DFT results

crystal & system & functional & remark & log10 of the reaction probability per collision from the gas (300 °C, if the layer doesn't block it) \\
\hline
reaction Ru(acac)3* → Ru(CH3C(O)CHC(CH2)O)(acac)2* + H* on Ru(0001) precovered with 1.3 acac per nm² & 1.59 nm² cell, acac: acetylacetonate & harmonic transition-state theory on rev-vdW-DF2 & this method missed its lab check on clean surfaces' barriers; any barrier to entering the layer is left out; may be too fast, as any rise to the separated fragments isn't counted & 0.0 \\
decomposition of adsorbed Mo(C6H6)2 to adsorbed Mo(C6H6) and C6H6 over the molybdenum (110) surface with 1.1 preadsorbed C6H6 per square nanometer & lateral cell area: 1.75 nm² & harmonic transition-state theory on RPBE//rev-vdW-DF2 & the barrier may be too high, as the path starts above the reactants' lowest state; a lower path, on which other bonds change too, may exist; the path may rise further; any barrier to entering the layer is left out; only an estimate, as no saddle converged; may be too fast, as any rise to the separated fragments isn't counted & -19.4 \\